First-principles data

| Formula | Symmetry | Case | Theory | Remark | Result | experiment |
|---|---|---|---|---|---|---|
| In3S4 | I41/amd | - | LDA | - | DOS within ~0.4 eV of EF 0.324 states/eV per atom | - |
| Mg4CuGa | C2/c | (001) surface, 9.5 Å film | LDA (VWN) | - | calculated VBM–CBM gap 0.00 eV | - |
| Co3PdNi2 | P-6m2, No. 187 | (11-20) surface plane, 5.1 Å film | GGA-PBEsol | - | electron work function 4.57 eV | - |
| keithconnite (Pd20Te7) | - | Mn_Pd (site 3 of 4), 1 in 20 | r²SCAN | - | unit cell dimension a 11.97 angstrom; c 11.26 angstrom; relative variation of the volume per atom 0.476 % | - |
| B-type Y2O3 | - | Pb_Y (site 2 of 3), 1 in 12 | HSE | - | calculated largest energy gap near the Fermi level 2.732 eV; calculated E_LUMO − E_HOMO 0.787 eV; total magnetization of the cell 1 μB; maximum local spin moment 0.197 μB | undoped Y2O3 (Ia-3): band gap = 5.6 eV (approximate) |
| YPo | Fm-3m, No. 225 | Y_Po (q = 0), 32-atom cell, Y-rich | r²SCAN | doubtful | defect formation energy 2.46 eV | - |
| HfCo3Al2 | P-3m1, No. 164 | V_Co (q = 0) (next to 4 Al and 4 Hf), 36-atom cell, from the pure elements | r²SCAN | doubtful | defect formation energy 0.94 eV | - |
| MgYAl | P-62m, No. 189 | (10-10) surface plane, 6.3 Å film | HSE12s | - | electron work function 2.87 eV | - |
| K2BC3N3 | Fdd2, No. 43 | - | r²SCAN+rVV10 | - | calculated VBM–CBM gap 2.70 eV | - |
| Ti2Si3C5 | I-4m2 | Hf substituting for Ti, 1 in 10 | r²SCAN | - | substitution energy E_sub 0.21 eV | - |
| CdZnS2 | Pmm2 | neutral O interstitial, 24-atom cell, from the pure elements | r²SCAN | - | defect formation energy 0.02 eV | - |
| RbKPtTe2 | Imm2, No. 44 | (100) surface plane, 10.0 Å film | r²SCAN | - | E_surf 0.72 J m⁻² | - |
| Zr2Si | I4/mcm, No. 140 | Y_Zr, 6.25% Y | r²SCAN | - | unit cell dimension a 6.665 angstrom; c 5.319 angstrom; mean dopant–neighbour distance over the 15 closest atoms 3.262 angstrom; relative variation of the volume per atom 1.498 % | - |
| MgZn2S2Se | P3m1, No. 156 | - | HSE | - | calculated largest energy gap near the Fermi level 2.906 eV; calculated E_LUMO − E_HOMO 2.906 eV | - |
| Pt2CuAl3 | P-4m2 | Sn substituting for Al (next to 4 Pt), 1 in 12 | r²SCAN | - | substitution energy E_sub 1.03 eV | - |
| Cr4N | Fdd2, No. 43 | (110) surface plane, 9.4 Å film | HSE | - | calculated VBM–CBM gap 0.00 eV | - |
| ScMn4P2 | P42/mnm, No. 136 | (001) surface plane, 9.1 Å film | LDA | doubtful | calculated VBM–CBM gap 0.00 eV | - |
| V4SiSb2 | C2/c, No. 15 | Ga_Si, 1 in 4 | r²SCAN+D3(BJ)+SOC | - | DOS within ~0.4 eV of EF 0.757 states/eV per atom | - |
| Mg2Cr2O7 | - | (110)-oriented slab, about 15 Å thick (on the ordered crystal's own axes), with Se for the outermost O | GGA-PBEsol | - | electron affinity 5.09 eV | - |
| LaFe3Ge2 | P63/mmc, No. 194 | La_Fe (q = 0) (7-fold site), 36-atom cell, from the pure elements | GGA-PBEsol | - | defect formation energy 2.53 eV | - |
| K2TcCl6 | - | (111)-oriented slab, about 11 Å thick, with Rb for the outermost K | HSE | - | calculated VBM–CBM gap 0.00 eV | - |
| MnRhTe | F-43m, No. 216 | (110) surface plane, 4.3 Å film | r²SCAN | - | total magnetic moment per atom 1.36 μB per atom | - |
| Zr4ZnCdO | P-1, No. 2 | - | r²SCAN | - | E_form -0.94 eV atom⁻¹ | - |
| ordered GeSe0.5Te0.5 | - | ultrathin sheet | GGA-PBEsol | - | unit cell dimension a 4.050 angstrom; unit-cell parameter b 4.171 angstrom; mean nearest-neighbor separation 2.602 angstrom; z_max − z_min of the atomic positions 2.865 angstrom; mean bond length at the Se site for 3-fold coordination 2.622 angstrom | - |